Calculated properties

Ca<sub>3</sub>Ni<sub>4</sub>As<sub>4</sub> (space group Immm) by r²SCAN -> shear modulus μ 45.1 GPa, E 116 GPa, Poisson's ratio σ 0.29, ρ<sub>calc</sub> 5.59 g cm⁻³, inverse volume compressibility 88.3 GPa, universal anisotropic index 0.31
BaSi4O9 (space group P321) by r²SCAN -> shear modulus μ 74.5 GPa, E 186 GPa, Poisson's ratio σ 0.25, ρ<sub>calc</sub> 3.98 g cm⁻³, inverse volume compressibility 121 GPa, universal anisotropic index 0.02
CuMgInF<sub>6</sub> (space group P4<sub>2</sub>nm) by r²SCAN -> shear modulus μ 22.9 GPa, E 62.9 GPa, Poisson's ratio σ 0.38, ρ<sub>calc</sub> 4.61 g cm⁻³, inverse volume compressibility 81.9 GPa, universal anisotropic index 1.6
Ba<sub>2</sub>Co(OH)<sub>6</sub> (space group P2<sub>1</sub>/c) by r2SCAN+U -> shear modulus μ 21.0 GPa, E 54.4 GPa, Poisson's ratio σ 0.30, ρ<sub>calc</sub> 4.53 g cm⁻³, inverse volume compressibility 43.8 GPa, universal anisotropic index 1.1
SrSeO4 (space group Cmce) by r²SCAN -> shear modulus μ 21.6 GPa, E 57.8 GPa, Poisson's ratio σ 0.34, ρ<sub>calc</sub> 4.09 g cm⁻³, inverse volume compressibility 58.2 GPa, universal anisotropic index 7.6 [observed: SrSeO4 (monoclinic, P21/c): density 4.23 g/cm³]
NaZr<sub>2</sub>VF<sub>11</sub> (space group C2/m) by r2SCAN+U -> shear modulus μ 28.3 GPa, E 74.8 GPa, Poisson's ratio σ 0.32, ρ<sub>calc</sub> 3.55 g cm⁻³, inverse volume compressibility 66.6 GPa, universal anisotropic index 6.5
Ta<sub>3</sub>W<sub>2</sub>Rh (space group P4/mmm) by r²SCAN -> shear modulus μ 74.8 GPa, E 204 GPa, Poisson's ratio σ 0.37, ρ<sub>calc</sub> 16.9 g cm⁻³, inverse volume compressibility 256 GPa, universal anisotropic index 0.32
SrPd<sub>2</sub>Ag<sub>3</sub> (space group P6/mmm) by r²SCAN -> shear modulus μ 37.2 GPa, E 98.1 GPa, Poisson's ratio σ 0.32, ρ<sub>calc</sub> 8.56 g cm⁻³, inverse volume compressibility 88.5 GPa, universal anisotropic index 0.11
Sc16O15 (space group R-3m) by r²SCAN -> shear modulus μ 99.0 GPa, E 251 GPa, Poisson's ratio σ 0.27, ρ<sub>calc</sub> 4.52 g cm⁻³, inverse volume compressibility 181 GPa, universal anisotropic index 0.21
Hf5CoRu4 (space group P4/mmm) by r²SCAN -> shear modulus μ 99.4 GPa, E 255 GPa, Poisson's ratio σ 0.28, ρ<sub>calc</sub> 13.5 g cm⁻³, inverse volume compressibility 194 GPa, universal anisotropic index 0.19
La<sub>4</sub>Ge<sub>2</sub>Sb (space group I-42d) by r²SCAN -> shear modulus μ 27.1 GPa, E 69.2 GPa, Poisson's ratio σ 0.28, ρ<sub>calc</sub> 6.35 g cm⁻³, inverse volume compressibility 51.2 GPa, universal anisotropic index 0.18
Ca<sub>4</sub>Ni<sub>3</sub>C<sub>5</sub> (space group C2/m) by r²SCAN -> shear modulus μ 35.4 GPa, E 93.5 GPa, Poisson's ratio σ 0.32, ρ<sub>calc</sub> 3.54 g cm⁻³, inverse volume compressibility 86.0 GPa, universal anisotropic index 3.1
C<sub>16</sub>H<sub>14</sub>CdN<sub>2</sub>O<sub>6</sub> (space group C2/c) by r2SCAN+rVV10 -> shear modulus μ 8.4 GPa, E 22.3 GPa, Poisson's ratio σ 0.32, ρ<sub>calc</sub> 2.00 g cm⁻³, inverse volume compressibility 17.2 GPa, universal anisotropic index 4.0
phosgenite (lead carbonate chloride) by r²SCAN -> shear modulus μ 17.8 GPa, E 47.2 GPa, Poisson's ratio σ 0.33, ρ<sub>calc</sub> 6.09 g cm⁻³, inverse volume compressibility 46.2 GPa, universal anisotropic index 1.0 [observed: density 6.133 g/cm³ (phosgenite, 298 K)]
scandium sesquitelluride (Sc<sub>2</sub>Te<sub>3</sub>) (space group Immm) by r2SCAN+rVV10 -> shear modulus μ 28.1 GPa, E 68.1 GPa, Poisson's ratio σ 0.21, ρ<sub>calc</sub> 5.24 g cm⁻³, inverse volume compressibility 37.3 GPa, universal anisotropic index 0.68 [observed: Sc2Te3 (hexagonal): density 5.29 g/cm³ (298 K)]
Ta<sub>3</sub>Rh<sub>3</sub>Pd<sub>2</sub> (space group Pmmm) by r²SCAN -> shear modulus μ 103 GPa, E 271 GPa, Poisson's ratio σ 0.32, ρ<sub>calc</sub> 14.5 g cm⁻³, inverse volume compressibility 249 GPa, universal anisotropic index 0.71
SrFeN<sub>2</sub> (space group P-1) by r²SCAN -> shear modulus μ 25.7 GPa, E 69.8 GPa, Poisson's ratio σ 0.36, ρ<sub>calc</sub> 4.96 g cm⁻³, inverse volume compressibility 72.4 GPa, universal anisotropic index 5.3
CsAg<sub>3</sub>S<sub>2</sub> (space group C2/m) by r²SCAN -> shear modulus μ 13.3 GPa, E 35.6 GPa, Poisson's ratio σ 0.33, ρ<sub>calc</sub> 5.89 g cm⁻³, inverse volume compressibility 35.5 GPa, universal anisotropic index 1.4
NdNiGe<sub>3</sub> (space group Cmmm) by r²SCAN -> shear modulus μ 71.9 GPa, E 175 GPa, Poisson's ratio σ 0.22, ρ<sub>calc</sub> 7.48 g cm⁻³, inverse volume compressibility 101 GPa, universal anisotropic index 0.10
Nb<sub>11</sub>Mo (space group Cmmm) by r²SCAN -> shear modulus μ 20.5 GPa, E 59.2 GPa, Poisson's ratio σ 0.45, ρ<sub>calc</sub> 8.70 g cm⁻³, inverse volume compressibility 181 GPa, universal anisotropic index 6.9
Sr<sub>2</sub>Ni<sub>3</sub>CuGe<sub>2</sub> (space group P3m1) by r²SCAN -> shear modulus μ 35.8 GPa, E 92.9 GPa, Poisson's ratio σ 0.30, ρ<sub>calc</sub> 6.02 g cm⁻³, inverse volume compressibility 72.9 GPa, universal anisotropic index 2.5
La<sub>4</sub>P<sub>3</sub>F (space group Cmmm) by r2SCAN+rVV10 -> shear modulus μ 40.4 GPa, E 102 GPa, Poisson's ratio σ 0.26, ρ<sub>calc</sub> 5.44 g cm⁻³, inverse volume compressibility 70.5 GPa, universal anisotropic index 0.66
TiTa<sub>4</sub>Nb<sub>4</sub> (space group I4/mmm) by r²SCAN -> shear modulus μ 43.4 GPa, E 120 GPa, Poisson's ratio σ 0.39, ρ<sub>calc</sub> 11.8 g cm⁻³, inverse volume compressibility 176 GPa, universal anisotropic index 0.07
orthorhombic BaLaNiS3 (space group Cmcm, no. 63) by r2SCAN+rVV10 -> shear modulus μ 23.3 GPa, E 61.0 GPa, Poisson's ratio σ 0.31, ρ<sub>calc</sub> 4.87 g cm⁻³, inverse volume compressibility 51.4 GPa, universal anisotropic index 3.5
Y<sub>8</sub>GaTe<sub>4</sub>S<sub>3</sub> (space group R-3m) by r2SCAN+rVV10 -> shear modulus μ 46.5 GPa, E 116 GPa, Poisson's ratio σ 0.24, ρ<sub>calc</sub> 5.65 g cm⁻³, inverse volume compressibility 75.1 GPa, universal anisotropic index 1.0
Sr<sub>2</sub>PtZn (space group P2<sub>1</sub>/m) by r²SCAN -> shear modulus μ 18.4 GPa, E 47.3 GPa, Poisson's ratio σ 0.29, ρ<sub>calc</sub> 6.32 g cm⁻³, inverse volume compressibility 37.1 GPa, universal anisotropic index 0.26
Hf<sub>3</sub>Pd<sub>4</sub>Bi<sub>2</sub>Sb<sub>2</sub> (space group I-42m) by r²SCAN -> shear modulus μ 42.5 GPa, E 113 GPa, Poisson's ratio σ 0.33, ρ<sub>calc</sub> 10.5 g cm⁻³, inverse volume compressibility 109 GPa, universal anisotropic index 0.22
Zr<sub>2</sub>Ni<sub>4</sub>InGa (space group P-3m1) by r²SCAN -> shear modulus μ 62.0 GPa, E 164 GPa, Poisson's ratio σ 0.33, ρ<sub>calc</sub> 8.24 g cm⁻³, inverse volume compressibility 156 GPa, universal anisotropic index 0.05
Ni<sub>2</sub>SnTe<sub>2</sub> (space group P6<sub>3</sub>/mmc) by r2SCAN+rVV10 -> shear modulus μ 26.6 GPa, E 69.2 GPa, Poisson's ratio σ 0.30, ρ<sub>calc</sub> 7.90 g cm⁻³, inverse volume compressibility 49.9 GPa, universal anisotropic index 0.76
Sr<sub>3</sub>Mn<sub>2</sub>HfO<sub>9</sub> (space group P-3m1) by r2SCAN+U -> shear modulus μ 119 GPa, E 293 GPa, Poisson's ratio σ 0.23, ρ<sub>calc</sub> 6.50 g cm⁻³, inverse volume compressibility 180 GPa, universal anisotropic index 0.02
KOH·H<sub>2</sub>O (space group P2<sub>1</sub>/c) by r²SCAN -> shear modulus μ 12.2 GPa, E 32.1 GPa, Poisson's ratio σ 0.31, ρ<sub>calc</sub> 2.00 g cm⁻³, inverse volume compressibility 28.0 GPa, universal anisotropic index 1.4
Y6C2O2N (space group C2/m) by r²SCAN -> shear modulus μ 84.9 GPa, E 206 GPa, Poisson's ratio σ 0.22, ρ<sub>calc</sub> 5.45 g cm⁻³, inverse volume compressibility 121 GPa, universal anisotropic index 0.08